tetragonal GeO2(100) grown on P(010) was studied in r2SCAN+rVV10 with HSE06 band edges, where its valence-band offset (film minus the substrate) equals -4.45 eV and its conduction-band offset (film minus the substrate) equals -1.09 eV. the Ir(110)/trigonal La2O3(0001) interface was studied in r2SCAN+rVV10 (remark: this method failed a lab check: work of separation), where its work of separation equals 1.76 J m⁻². Within r2SCAN with HSE06 band edges, Hf2Si on Si(110), with segregated Sc (remark: this method failed its lab check) is found to have an electron barrier height of 0.22 eV and a hole barrier height of 0.90 eV. Within r2SCAN+rVV10 with dielectric-dependent hybrid r2SCAN band edges, Si3Ge(112) [diamond structure (110)] grown on GaP(110) (remark: not checked against measurements) is found to have a valence-band offset (film minus the substrate) of 0.75 eV and a conduction-band offset (film minus the substrate) of -0.76 eV. Within r2SCAN+rVV10 with HSE06 band edges, R-3m CuAlO2(01-12) on Cmc21 BaMgF4(010) is found to have a valence-band offset (film minus the substrate) of 5.29 eV and a conduction-band offset (film minus the substrate) of -0.67 eV. Sr0.5Pb0.5SnO3/Sr0.5Pb0.5Zr0.75Ti0.25O3 on KTaO3(001) was studied in a dielectric-dependent hybrid + spin-orbit coupling (remark: this method failed a lab check: barrier for electrons), where its conduction-band offset (second layer minus the first layer) equals 0.456 eV. Within HSE06, H as an interstitial at the interface of Pd(001) on GaAs(001) (1.56×10¹⁴ per cm²) (remark: an idealized interface; the same calculation in r2SCAN failed its lab check on Si and Ge) is found to have a segregation energy from bulk GaAs of -2.40 eV, an E_seg (from bulk Pd) of -0.12 eV and a partition energy ΔE (in Pd − in GaAs) of -2.28 eV. Lu3Si5 in contact with β-Ga2O3(100) was studied in r2SCAN with HSE06 band edges (remark: this method failed its lab check), where its electron barrier height equals -0.10 eV and its hole barrier height equals 4.29 eV. Within r2SCAN+rVV10, Fm-3m Rb2S(110) on P63/m Sr3GaN3(10-11) is found to have a work of separation of 0.72 J m⁻², a minimum atom–atom distance between film and substrate of 2.77 angstrom and an interfacial dipole shift of 0.11 eV. the Sn(100)/MgAs4(101) interface was studied in r2SCAN+rVV10, where its minimum atom–atom distance between film and substrate equals 2.70 angstrom and its interfacial dipole shift equals -0.20 eV. F-43m BeTe(110) on P-4m2 AlInP2(100) [zincblende (110)], fit 2 was studied in r2SCAN+rVV10, where its work of separation equals 1.68 J m⁻², its d_min across the interface equals 2.14 angstrom and its potential step due to the interface dipole equals -0.14 eV. Within r2SCAN with hybrid band edges, amorphous Ga0.7La0.3O1.5 on GaN (remark: a learned potential made the glass; this method failed a lab check: barrier for electrons) is found to have a conduction band offset (barrier for electrons) of 0.978 eV.